r2SCAN meta-GGA run on zinc-blende CdTe (space group F-43m), temperature: 300 finished: LTC in the direction of easiest heat flow at 300 K from the phonon Boltzmann equation at the r2SCAN level = 6.04 W m-1 K-1, isotopically pure average lattice thermal conductivity at 300 K (r2SCAN, BTE) = 6.16 W m-1 K-1, four-phonon contribution to the total scattering rate of heat-carrying phonons at 300 K (BTE, r2SCAN) = 30.6 %, κ-weighted median phonon MFP (r2SCAN, BTE, 300 K) = 185.0 nm, lattice contribution to the thermal conductivity along a at 300 K (Boltzmann transport, r2SCAN functional) = 6.04 W m-1 K-1, b-axis κl at T = 300 K obtained by solving the BTE with the r²SCAN functional = 6.04 W m-1 K-1 [experimental value: thermal conductivity 6.3 W/(m K) (cubic, 300 K)]
r2SCAN meta-GGA run on MgGa2SiN4 (space group Pmn2_1, orthorhombic), temperature: 300, grain: 20 finished: LTC in the direction of easiest heat flow at 300 K from the phonon Boltzmann equation at the r2SCAN level = 80.57 W m-1 K-1, isotopically pure average lattice thermal conductivity at 300 K (r2SCAN, BTE) = 80.05 W m-1 K-1, four-phonon contribution to the total scattering rate of heat-carrying phonons at 300 K (BTE, r2SCAN) = 2.0 %, κ-weighted median phonon MFP (r2SCAN, BTE, 300 K) = 450.8 nm, lattice contribution to the thermal conductivity along a at 300 K (Boltzmann transport, r2SCAN functional) = 80.57 W m-1 K-1, b-axis κl at T = 300 K obtained by solving the BTE with the r²SCAN functional = 71.41 W m-1 K-1